With SG4, we obtain for CdRh2In (space group Fm-3m) (remark: without LO-TO splitting) a highest optical phonon frequency at Γ of 197 1/cm.